First-principles data

compound	system	method	remark	result
reaction Ir(EtCp)* + H* → Ir* + EtCpH* on Ir(111)	EtCpH: 1-ethylcyclopentadiene	r2SCAN+rVV10//rev-vdW-DF2	this method puts whole depositions too far uphill	reaction energy (each species adsorbed separately) 1.17 eV
surface reaction NO(ads) → N(ads) + O(ads) on Si-terminated NiSi2(111)	-	optB88-vdW//rev-vdW-DF2	not checked against measurements; the surface itself rearranges	reaction energy (each species adsorbed separately) -1.36 eV
a-HfO2 (6.7 OH/nm²)	reaction O-H* + Hf(MeCp)2Me(OMe) → O-Hf(MeCp)2Me* + MeOH (Hf(MeCp)2Me(OMe) = methoxo(methyl)bis(methylcyclopentadienyl)hafnium) at a full inhibitor layer of (dimethylamino)trimethylsilane (bound by SiMe3(NMe2) + H* → SiC3H9* + C2H7N; 2.5 per nm²), surface cell area 1.19 nm²	rev-vdW-DF2//r2SCAN+rVV10	not checked against measurements; a surface atom is drawn up, over an unknown barrier; one patch of a glass that a learned potential made	reaction energy (from the separated reactants to the adsorbed products) 1.50 eV; reaction energy (from the separated reactants to the separated products) 1.34 eV
densified SiO2 glass	reaction Si-O + HF → Si-F + H-O of one molecule with one Si-O bond, attack at the Si of one SiO4 unit, 1.64 Å bond picked for low final-state energy, leaving O shared by 2 Si with a bridging angle of 123°	rev-vdW-DF2 on r2SCAN+rVV10 geometries	the same calculation in r2SCAN+rVV10 missed its lab check on reaction energies; the glass is a bond-switching model	reaction energy (from the free gas and the empty glass, negative if favourable) -0.86 eV
clean Cu(111)	reaction RuO4 → RuO3* + O* at a full inhibitor layer of 1,2,4-triazole (bound by triazole → C2H2N3* + ½ H2; 5.4 per nm²), less one molecule per cell,, surface cell area 1.48 nm²	r2SCAN+rVV10	not checked against measurements; the inhibitors move aside, over an unknown barrier	reaction energy (from the separated reactants to the adsorbed products) -2.91 eV
decomposition of chemisorbed or physisorbed CH3N(CH3)CH2CHN(CH2)CH3 to surface-bound CH3N(CH3)CH2CN(CH2)CH3 and H on Al/Co-terminated CoAl(110)	-	r2SCAN+rVV10//rev-vdW-DF2	not checked against measurements; the slab's lower magnetic state isn't used	reaction energy (each species adsorbed separately) -0.52 eV
reaction Ru(Me-amd)2* + O* → Ru(Me-amd)* + CH3NC(CH3)(O)NCH3* on Ru(10-15)	Me-amd: N,N'-dimethylacetamidinate	optB88-vdW//rev-vdW-DF2	this method puts whole depositions too far uphill	reaction energy (each species adsorbed separately) 1.02 eV
transfer of CH3NCH2 from adsorbed Mo(CH3NCH2) to the Mo(110) surface, leaving a Mo adatom	-	optB88-vdW//rev-vdW-DF2	this method puts whole depositions too far uphill	reaction energy (each species adsorbed separately) -0.18 eV
*RhF6 + *Si → *RhF5 + *SiF on Rh(111)	-	r2SCAN+rVV10//rev-vdW-DF2	this method puts whole depositions too far uphill; the energy of spin polarization is rev-vdW-DF2's; the slab's lower magnetic state isn't used	reaction energy (each species adsorbed separately) -3.36 eV
(0001)-oriented 4H-SiC whose topmost Si atoms each carry one chemisorbed H	reaction Si-H* + BuSH → Si-SBu* + H2 (BuSH = butanethiol), surface cell area 0.98 nm²	rev-vdW-DF2//r2SCAN+rVV10	not checked against measurements; on the hexagonally stacked one of this polytype's two terraces	reaction energy (from the separated reactants to the adsorbed products) -0.54 eV; reaction energy (from the separated reactants to the separated products) -0.49 eV; desorption energy of the gaseous product 0.05 eV
elementary step SiBr3* + * → SiBr2* + Br* on Mo3Si(110) with Si termination	-	r2SCAN+rVV10//rev-vdW-DF2	not checked against measurements	reaction energy (each species adsorbed separately) -0.02 eV
a-Si3N4 with 4.3 NH2/nm² and 4.3 NH/nm²	reaction N-H* + MoO2Cl2 → N-MoO2Cl* + HCl at a full inhibitor layer of butyltrihydroxysilane (bound by Si(nBu)(OH)3 + NH2* → SiC4H11O3* + NH3; 3.4 per nm²), less one molecule per cell,, surface cell area 1.16 nm²	r2SCAN+rVV10	not checked against measurements; its edge-sharing tetrahedra may be unusually reactive; one patch of a glass that a learned potential made; the reference layer relaxed to a lower form; the separated products may be too high; the slab has a lower form	reaction energy (from the separated reactants to the separated products) 0.00 eV